Simulation summary

Compound & Symmetry & Method & Rice–Thomson ratio μb/γ (b = atomic spacing, γ = RPA surface energy) \\
\hline
La2PdAl4Ge2 & I4/mmm & derived from r²SCAN, and from the RPA on the lowest face (on RPBE's orbitals, with r²SCAN's relaxation) & 14.0 \\